Calculated properties

[PBEsol] Q³ α-cristobalite SiO2(101) surface (4.9 SiOH nm⁻²), band of the antisymmetric Si-O stretch of O bonded to two Si (one mode per cell) at the reacting site after the step O-H* + Si(nPr)Cl3 → O-SiCl3* + C3H8, 1.6 nm² cell (remark: not checked against measurements; the product may have lower forms; rough, from few k-points): infrared intensity per cell, sum of the two in-plane polarizations = 14 km/mol